- CaTi4S8 in C2/m: DFT (r2SCAN) formation energy from the elements -1.71 eV atom⁻¹
- SrCa6Zn2 in C2/m: DFT (r2SCAN) formation energy from the elements -0.07 eV atom⁻¹
- intermetallic Co3PdPt12 in P4/mmm, tetragonal: DFT (r2SCAN) formation energy from the elements -0.12 eV atom⁻¹
- strontium aluminum fluoride in C2/c, monoclinic: DFT (r2SCAN) formation energy from the elements -4.01 eV atom⁻¹
- FeAuTe4 (iron gold telluride) in C2/m, monoclinic: r2SCAN+rVV10 formation energy from the elements -0.04 eV atom⁻¹
- Ca2Ni3PtSi4 (calcium nickel platinum silicide) in P-4m2, tetragonal: DFT (r2SCAN) formation energy from the elements -0.73 eV atom⁻¹
- Ac3Os2O10 (actinium osmium oxide) in C2/m, monoclinic: DFT (r2SCAN) formation energy from the elements -2.55 eV atom⁻¹
- intermetallic LaMgBi3 in Pbcm, orthorhombic: r2SCAN+rVV10 formation energy from the elements -0.59 eV atom⁻¹